Simulation summary

| Compound | Space group | Theory | Remark | ΔH_f [eV atom⁻¹] |
|---|---|---|---|---|
| orthorhombic Sc2AuS | Cmcm, no. 63 | GGA-PBEsol | - | -1.38 |
| hexagonal Sc2SnO | P6_3/mmc, no. 194 | GGA-PBEsol | - | -1.86 |
| monoclinic GeGaF5 | C2/c, no. 15 | GGA-PBEsol | - | -2.37 |
| Ca3InNSb2 | Immm | r²SCAN | - | -0.96 |
| orthorhombic W2Pd3Pt3 | C222, no. 21 | HSE | - | -0.21 |
| hexagonal FeCo5Ge3 | P6_3/mcm, no. 193 | r²SCAN | doubtful: it includes the strain energy of another functional's geometry | -0.01 |
| Cr7Al | I4/mmm | GGA-PBEsol | - | 0.00 |
| trigonal CuZrF6 | P-3, no. 147 | r²SCAN | - | -3.06 |
| orthorhombic Rb2GeClBr3 | Immm, no. 71 | WC | - | -1.55 |
| Rh2MnIn | P4/mmm | r²SCAN | - | -0.50 |
| trigonal Ga2Au2Sn | P3m1, no. 156 | OFR2 | doubtful: it includes the strain energy of another functional's geometry | -0.03 |
| trigonal ScSn2N3 | P-3m1, no. 164 | LDA | doubtful: it includes the strain energy of another functional's geometry | -0.67 |
| rhombohedral TiPt2Al4 | R-3m, no. 166 | r²SCAN | - | -0.95 |
| rhombohedral Re2SSeTe2 | R3m, no. 160 | rVV10 | - | 0.07 |
| rhombohedral In2GaB2N5 | R3m, no. 160 | PET-OMat-S (machine-learned potential) | - | 0.02 |
| triclinic C8H8OSe2 | P-1, no. 2 | rVV10 | - | -0.14 |
| trigonal NiAgCuAl5 | P3m1, no. 156 | OFR2 | - | -0.17 |
| Rh2Al3 | Fddd | AM05 | doubtful: it includes the strain energy of another functional's geometry | -0.83 |
| orthorhombic Fe3C2 | Cmcm, no. 63 | SevenNet-0 (machine-learned potential) | - | 0.06 |
| trigonal HfZrVS6 | P3m1, no. 156 | MACE-MPA-0+D3(BJ) (machine-learned potential) | - | -1.36 |
| tetragonal CrCoPt6 | P4mm, no. 99 | GGA-PBEsol | - | -0.13 |
| tetragonal Ag3InGa2Se6 | I-4, no. 82 | r2SCAN+D3(BJ) | doubtful: it includes the strain energy of another functional's geometry | -0.51 |
| MoP2 | Pa-3 | optB86b-vdW | doubtful: it includes the strain energy of another functional's geometry | 0.23 |
| trigonal RbCaSbCl6 | P312, no. 149 | MS2 | doubtful: it includes the strain energy of another functional's geometry | -1.77 |
| trigonal InCuTiCl6 | P312, no. 149 | optB86b-vdW | doubtful: it includes the strain energy of another functional's geometry | -1.30 |
| tetragonal TiRh2Al | P4/mmm, no. 123 | GGA-PBEsol | - | -0.92 |
| triclinic PbBiAsS5 | P-1, no. 2 | HSE | - | -0.27 |
| Ta2W5 | C2/m | mBEEF | - | -0.10 |
| orthorhombic CrFCl2 | Immm, no. 71 | rev-vdW-DF2 | - | -1.72 |
| V6Zn2N | P4/mmm | optB86b-vdW | doubtful: it includes the strain energy of another functional's geometry | -0.36 |
| hexagonal CaZnGe | P6_3/mmc, no. 194 | OFR2 | - | -0.58 |
| hexagonal PuRhIn | P-62m, no. 189 | r²SCAN | not the ground state | -0.70 |